Computed values

## orthorhombic CsAg₂Br₂Cl (Ama2)
DFT (r2SCAN) results
enthalpy of formation: -1.1 eV/atom

## In2Al5P2As5 (R3m)
PET-MAD-S 1.6 (machine-learned potential) results
enthalpy of formation: -0.5 eV/atom

## monoclinic Ru₄NiAl₂Ge₃ (Cm)
PET-OMat-S (machine-learned potential) results
enthalpy of formation: -0.4 eV/atom

## orthorhombic Pb₃ZnSTe₃ (Amm2)
PET-OMat-S (machine-learned potential) results
enthalpy of formation: -0.4 eV/atom